hydroxylated monoclinic HfO₂(1̄11) surface (2.3 terminal OH/nm², 2.3 bridging OH/nm²), surface Hf atom (bonded to 6 O, and to O of the adsorbate; 1.6 Å below the adsorbate-free surface's top heavy atom; one of 2 alike) beside the adsorbed product of the step O-H* + Hf(OiPr)4 → O-Hf(OiPr)3* + iPrOH, surface concentration Γ = 0.76 nm⁻²; HSE06 ΔSCF on r2SCAN+rVV10 geometries (remark: its lab check passed, but had no case like this; its calibration, in a metal, may not carry over; the product may have lower forms; less sure for a transition metal in a compound); Hf 4f7/2 XPS peak position on a binding-energy scale zeroed at the adsorbate-free surface's vacuum level and calibrated with one measured line: 21.48 eV
In-Zn-O in the amorphous phase (In:Zn at. ratio 1:3), mean spectrum of 32 random O atoms, without defects, with a broadening of 1 eV, energy calibration based on the measured peak position of ZnO; r2SCAN with a full core hole (remark: such values missed their lab check; a learned potential made the glass); photon energy at which the O K-edge absorption cross section first reaches 0.25 Mb: 531.83 eV; absorption-weighted mean photon energy ⟨E⟩ at the O K edge from 528 to 548 eV: 538.49 eV; position of the only O K-edge absorption peak: 534.4 eV
3C-SiC [F4̄3m, cubic], Cr_Si center, neutral charge state, spin magnetic moment 2 μ_B; HSE06 (partly with r2SCAN force constants) + T-matrix and Boltzmann transport (remark: the same calculation in r2SCAN missed its lab check; leaves out scattering by the defect's spin or reorientation; may not be converged in the phonon mesh; from a small supercell, whose images affect the defect strongly); number density of defects degrading the 300 K lattice thermal conductivity by 10%: 6.3e+18 cm^-3; number density of defects degrading the 300 K lattice thermal conductivity by 50%: 1.4e+20 cm^-3
non-crystalline In–Ga–Zn oxide with [In]:[Ga]:[Zn] = 2:1:2, O atom (bonded to 1 In and 3 Zn at 1.94 to 2.32 Å), quenched sample no. 3, free of defects; r2SCAN (remark: such values missed their lab check; a learned potential made the glass); ¹⁷O quadrupole coupling C_Q (eQV_zz/h): -4.07 MHz; EFG asymmetry parameter η: 0.39